{"compound": "CaBaTe₂", "space_group": "P4/mmm, #123", "system": "on the lattice of BaSrTe2", "method": "vdW-DF-C09", "G_VRH [GPa]": 21.96, "modulus of elasticity (Hill average) [GPa]": 54.11, "C11 [GPa]": 57.91, "C12 [GPa]": 31.50, "C13 [GPa]": 10.81}
{"compound": "chalcopyrite ZnSiP2", "space_group": "I-42d", "method": "RPA@r²SCAN", "formation energy [eV atom⁻¹]": -0.4, "expt.": "formation enthalpy = -123.9 kJ/mol"}